Simulation summary

clean (0001) face of Al₂O₃ in the alpha phase, Cl atom (in Cl4Nb; bonded to Nb, and to Al of the surface; one of 2 alike) of reacted NbCl5 (split into Cl4Nb (on Al and O) and Cl (on Al)), coverage 0.73 per nm² / PBEsol ΔSCF on r2SCAN+rVV10 geometries (remark: its lab check passed, but had no case like this; other products may be lower) / Cl 2p3/2 core-electron binding energy (CEBE) from the adsorbate-free substrate's vacuum level on a scale anchored to one measured line 204.49 eV
bare Cu(111) surface, Cl atom (bonded to Al, and to Cu of the surface) of intact adsorbed AlMe2Cl, coverage 1.14 per nm² / r2SCAN ΔSCF on r2SCAN+rVV10 geometries (remark: its lab check passed, but had no case like this) / Cl 2p3/2 core-electron binding energy (CEBE) from E_F on a scale anchored to one measured line 198.48 eV
amorphous SiO₂ with 4.1 OH groups/nm², Cl atom (in a molecule with no bond to the surface; bonded to Si; accepting 2 H bonds from O) of intact adsorbed SiMe3Cl, coverage 0.69 per nm² / PBEsol ΔSCF on r2SCAN+rVV10 geometries (remark: its lab check passed, but had no case like this; one small patch, and a learned potential made the glass; the surface is metastable, as it has a lower form) / Cl 2p3/2 core-electron binding energy (CEBE) from the adsorbate-free substrate's vacuum level on a scale anchored to one measured line 205.39 eV
bare AlN(10-10) surface, Cl atom (in ClMoO2; bonded to Mo, and to Al of the surface) of reacted MoO2Cl2 (split into ClMoO2 (on Al and N) and Cl (on Al)), coverage 1.08 per nm² / PBEsol ΔSCF on r2SCAN+rVV10 geometries (remark: its lab check passed, but had no case like this; other products may be lower) / Cl 2p3/2 core-electron binding energy (CEBE) from the adsorbate-free substrate's vacuum level on a scale anchored to one measured line 203.68 eV
bare Al(111) surface, Cl atom (in Cl3MoO; bonded to Mo, and to Al of the surface; one of 3 alike) of the adsorbed product of the step MoOCl4 → MoOCl3* + Cl*, coverage 0.91 per nm² / RPBE ΔSCF on r2SCAN+rVV10 geometries (remark: its lab check passed, but had no case like this; the product may have lower forms) / Cl 2p3/2 core-electron binding energy (CEBE) from E_F on a scale anchored to one measured line 198.92 eV
amorphous HfO₂ with 6.7 OH groups/nm², Cl atom (bonded to Hf of the surface) of reacted SiCl4 (split into Cl3Si (on O) and Cl (on Hf)), coverage 0.84 per nm² / r2SCAN ΔSCF on r2SCAN+rVV10 geometries (remark: its lab check passed, but had no case like this; one small patch, and a learned potential made the glass; other products may be lower) / Cl 2p3/2 core-electron binding energy (CEBE) from the adsorbate-free substrate's vacuum level on a scale anchored to one measured line 202.20 eV
pristine NiSi(010) in the Pnma setting with b as the smallest lattice parameter, Cl atom (in Cl4Si2; bonded to Si, and to Ni of the surface) of reacted Si2Cl6 (split into Cl4Si2 (on Ni and Si) and 2 × Cl (on Si)), coverage 0.89 per nm² / RPBE ΔSCF on r2SCAN+rVV10 geometries (remark: its lab check passed, but had no case like this; the thin slab distorts; the surface is metastable, as it has a lower form; other products may be lower) / Cl 2p3/2 core-electron binding energy (CEBE) from E_F on a scale anchored to one measured line 199.04 eV
Ru(0001) with one hcp-bound O atom per four top-layer Ru atoms (2×2 periodicity), Cl atom (bonded to Ti, and to Ru of the surface; one of 2 alike) of intact adsorbed TiCl4, coverage 0.99 per nm² / RPBE ΔSCF on r2SCAN+rVV10 geometries (remark: its lab check passed, but had no case like this; partly dissociated, with a bond stretched by over 18%; at best metastable, as a reacted form is lower; a bond of the surface opens) / Cl 2p3/2 core-electron binding energy (CEBE) from E_F on a scale anchored to one measured line 198.27 eV